First-principles data

1. In2Ga2AlAs5 in R3m, No. 160, (11-20) slab, 8.4 Å thick layer: LDA electron affinity χ 4.1 eV
2. zincblende GaAs, (110) slab, 6.0 Å thick layer: WC valence band maximum below the vacuum level 5.1 eV; vs expt.: ionisation energy = 5.5 eV (zinc blende, single crystal, (110) face, cleaved in UHV)